Calculated properties

Task: estimate the vdW-DF-cx result for the (110) surface of Sc4ZrRh in C2/m (12.6 Å film).
Answer: near-Fermi-level density of states (DOS, window half-width ≈ 0.2 eV) 1.142 states/eV per atom

Q: What does r²SCAN give for orthorhombic ScTaCo<sub>2</sub>Bi<sub>2</sub> in Pmn2<sub>1</sub>?
A: The theoretical E<sub>g</sub> (direct) is 0.910 eV.

Task: estimate the r²SCAN result for monoclinic Fe<sub>3</sub>Co<sub>2</sub>Pt<sub>4</sub> in C2/m (remark: doubtful: it includes the strain energy of another functional's geometry).
Answer: formation energy per atom -0.25 eV/atom

Q: What does MACE-MPA-0 (machine-learned potential) give for monoclinic Mg<sub>2</sub>Cu<sub>2</sub>HfSiO<sub>8</sub> in C2/m?
A: The G<sub>H</sub> is 55.19 GPa, the Hill-averaged Young's modulus is 146.2 GPa, the maximum zone-centre phonon frequency ω<sub>max</sub> of the modelled cell is 670.1 1/cm, the ν<sub>H</sub> is 0.324, the speed of sound (longitudinal, polycrystalline) is 6.154 km s⁻¹ and the aggregate shear-wave velocity V<sub>S</sub> is 3.137 km s⁻¹.

Q: What does r²SCAN give for monoclinic SnGe<sub>5</sub>Te<sub>6</sub> in Cm?
A: The a is 7.849 Å, the b-axis lattice constant is 4.234 Å and the unit cell dimension c is 20.92 Å.

Q: What does SevenNet-0 (machine-learned potential) give for monoclinic Cu<sub>2</sub>CoIrS<sub>4</sub> in Pm?
A: The bulk modulus B is 93 GPa.

Q: What does PBEsol give for neutral Va<sub>Se</sub> (next to 1 Ga and 3 Rh) in a sheet of RhGaSe<sub>3</sub> (20-atom host supercell) (remark: doubtful)?
A: The VBM depth below vacuum is 5.17 eV.

Q: What does r²SCAN give for a neutral Ti vacancy (next to 1 Ir, 4 Rh and 9 Ti) in Ti4IrRh in P4/mmm (24-atom cell, from the pure elements)?
A: The formation enthalpy is 3.50 eV.

Task: estimate the SCAN result for neutral C<sub>i</sub> in hexagonal Sc<sub>3</sub>O in P6<sub>3</sub>/mcm (24-atom host supercell).
Answer: near-Fermi-level density of states (DOS, window half-width ≈ 0.4 eV) 0.971 states/eV per atom

Task: estimate the PET-OMat-S (machine-learned potential) result for orthorhombic Fe<sub>2</sub>Pd<sub>6</sub>Cu in Fmmm (remark: without LO-TO splitting).
Answer: highest phonon wavenumber at q = 0 (without LO–TO splitting) 228 1/cm

Q: What does HSEsol give for a (110) film of Sc2CoGa (about 9 Å thick, with Cu for the outermost Ga)?
A: The theoretical band gap is 0.00 eV.

Q: What does r²SCAN give for orthorhombic Au<sub>2</sub>Ag in Pnma?
A: The atomic volume is 17.4 Å3/atom.

Q: What does PBEsol give for orthorhombic MnPt<sub>5</sub>Ni<sub>6</sub> in Cmmm (remark: without LO-TO splitting)?
A: The highest phonon wavenumber at q = 0 (without LO–TO splitting) is 254 1/cm.

Task: estimate the PBEsol result for monoclinic HfH<sub>2</sub>Se<sub>2</sub> in C2/m (remark: doubtful: it relaxed to a cell whose proportions differ from the given one's by over 8%).
Answer: average electron effective mass 0.43 m_0

Task: estimate the HSE06 result for a neutral Ti-on-Mo antisite (site 1 of 3) in Zr2TiMo3N6 in P312 (36-atom cell).
Answer: near-Fermi-level density of states (DOS, window half-width ≈ 0.4 eV) 0.244 states/eV per atom

Task: estimate the DD-r²SCANH result for double perovskite Sr<sub>2</sub>AlNbO<sub>6</sub>.
Answer: theoretical maximum bandgap in the neighbourhood of the Fermi energy 5.484 eV and theoretical energy separation between the highest filled and lowest empty states 5.484 eV

Task: estimate the r²SCAN+D3(BJ) result for a sheet of Sb2S2Te in R-3m (2 layers).
Answer: VBM depth below vacuum 5.95 eV

Q: What does PBEsol give for a triclinic Sn<sub>2</sub>HgBi<sub>2</sub>(001) slab in P-1 (11.5 Å thick)?
A: The work function Φ is 4.08 eV.

Task: estimate the PET-OMat-S (machine-learned potential) result for tetragonal Cr<sub>2</sub>Co<sub>5</sub>NiS<sub>8</sub> in I-4m2.
Answer: G<sub>H</sub> 22.98 GPa, Hill-averaged Young's modulus 60.47 GPa, maximum zone-centre phonon frequency ω<sub>max</sub> of the modelled cell 461.6 1/cm, energy of mixing ΔE<sub>mix</sub> (reference states: CrNi<sub>3</sub>S<sub>4</sub> and CrCo<sub>3</sub>S<sub>4</sub>, both in space group P-43m) -2.865 meV/atom, ν<sub>H</sub> 0.315 and speed of sound (longitudinal, polycrystalline) 4.436 km s⁻¹

Q: What does r²SCAN+SOC give for neutral Nb<sub>W</sub> in tetragonal NbW in P4/nmm (32-atom host supercell)?
A: The near-Fermi-level density of states (DOS, window half-width ≈ 0.4 eV) is 0.714 states/eV per atom.

Task: estimate the r²SCAN+SOC result for a monoclinic La<sub>3</sub>Au<sub>4</sub>Sn<sub>2</sub>(010) slab in C2/m (9.4 Å thick).
Answer: work function Φ 3.57 eV

Task: estimate the DD-r²SCANH result for V substituting for Cr in K2MgH4Cr2O10 in P-1 (1 in 6) (remark: doubtful).
Answer: theoretical maximum bandgap in the neighbourhood of the Fermi energy 4.810 eV

Task: estimate the PET-OMat-S (machine-learned potential) result for Co<sub>Ni</sub> (site 1 of 3) in orthorhombic Cr<sub>3</sub>Ni<sub>5</sub> in Cmmm (sublattice concentration 1/20).
Answer: substitution energy E<sub>sub</sub> 0.18 eV

Q: What does r²SCAN give for a tetragonal YSc<sub>4</sub>(110) slab in I4/m (10.4 Å thick)?
A: The average distance from each atom to its closest neighbor is 3.170 Å, the distance between the top and bottom atomic planes of the slab is 9.203 Å and the minimum distance between any two atoms is 3.120 Å.